Simulation summary

compound	space group	theory	result
Mg8Sn8Sb15F	C2	HSEsol	calculated E_g (direct) 0.79 eV; density ρ 4.80 g/cc; ΔE vs. competing phases 78 meV/atom
YIn(PO₄)₂	I4̄m2	HSE06	calculated E_g (direct) 5.32 eV; calculated energy gap including spin-orbit interaction 5.32 eV; density ρ 4.73 g/cc; ΔE vs. competing phases 38 meV/atom